When an N dangling bond (backed by three Ga) with added H near the interface of Al2O3 on GaN(0001) (1.2 Å into the GaN from interface 2, the N face, (000-1), of GaN against Al2O3) is calculated with r2SCAN (remark: one site in one model; this method missed its lab check), the N–H bond length in charge state 0 is 1.022 Å, the harmonic N–H stretching wavenumber in charge state 0 is 3422 cm-1, the N-H stretching-mode wavenumber including anharmonicity, charge state 0 is 3274 cm-1, the harmonic N–²H stretching frequency, charge state 0 is 2501 cm-1 and the anharmonic N–D stretching-mode wavenumber (q = 0) is 2421 cm-1. We ran r2SCAN on an O vacancy with added NH near the interface of amorphous SiO2 on amorphous InGaZnO4 (model 2) (1.2 Å into the amorphous InGaZnO4 from interface 1) (remark: one site in one model; this method missed its lab check) and found that its N–H bond length in charge state 0 is 1.019 Å, its harmonic N–H stretching wavenumber in charge state 0 is 3448 cm-1, its N-H stretching-mode wavenumber including anharmonicity, charge state 0 is 3295 cm-1, its harmonic N–²H stretching frequency, charge state 0 is 2520 cm-1 and its anharmonic N–D stretching-mode wavenumber (q = 0) is 2438 cm-1. When a Si dangling bond (backed by three O) with added NH2 near the interface of SiO2 on Si(001) (3.1 Å into the amorphous SiO2 from interface 1) is calculated with r2SCAN (remark: one site in one model; this method missed its lab check), the N–H bond length in charge state 0 is 1.012 Å, the harmonic N–H stretching wavenumber in charge state 0 is 3566 cm-1, the N-H stretching-mode wavenumber including anharmonicity, charge state 0 is 3429 cm-1, the harmonic N–²H stretching frequency, charge state 0 is 2606 cm-1 and the anharmonic N–D stretching-mode wavenumber (q = 0) is 2532 cm-1. We ran r2SCAN on an N dangling bond (backed by three Ga) with added H near the interface of Al2O3 on Al0.25Ga0.75N(0001) (1.2 Å into the Al0.25Ga0.75N from interface 2, the N face, (000-1), of Al0.25Ga0.75N against Al2O3) (remark: one site in one model; this method missed its lab check) and found that its N–H bond length in charge state 0 is 1.022 Å, its harmonic N–H stretching wavenumber in charge state 0 is 3418 cm-1, its N-H stretching-mode wavenumber including anharmonicity, charge state 0 is 3270 cm-1, its harmonic N–²H stretching frequency, charge state 0 is 2498 cm-1 and its anharmonic N–D stretching-mode wavenumber (q = 0) is 2418 cm-1. We ran r2SCAN on an N dangling bond (backed by two Si and one Ga) with added H near the interface of Si3N4 on the polar faces of GaN (1.4 Å into the amorphous Si3N4 from interface 1, the Ga face, (0001), of GaN against Si3N4) (remark: one site in one model; this method missed its lab check) and found that its N–H bond length in charge state 0 is 1.047 Å, its harmonic N–H stretching wavenumber in charge state 0 is 2939 cm-1, its N-H stretching-mode wavenumber including anharmonicity, charge state 0 is 2607 cm-1, its harmonic N–²H stretching frequency, charge state 0 is 2147 cm-1 and its anharmonic N–D stretching-mode wavenumber (q = 0) is 1975 cm-1. We ran ωB97X-D3(BJ) on gaseous HiPr-fmd⁺ (doublet, cation of: N,N'-diisopropylformamidine) and found that its r(N–H) is 1.022 Å.